trigonal Al2Ru3Ti (P-3m1, #164), (11-20) slab, sites: 1 by RPA, on RPBE's structures -> F adsorption energy (RPA) -1.20 eV
rhombohedral Nb4Ir2N3 (R3m, #160), (0001) slab, sites: 1 by RPA, on RPBE's structures -> F adsorption energy (RPA) 0.55 eV
monoclinic Sn2PdCoTe2 (P21/c, #14), (0 0 1) slab, sites: 1 by RPA, on RPBE's structures -> F adsorption energy (RPA) -0.05 eV
orthorhombic Ni3Sb (Cmcm, #63), (0 1 0) slab, sites: 1 by RPA, on RPBE's structures -> F adsorption energy (RPA) 0.32 eV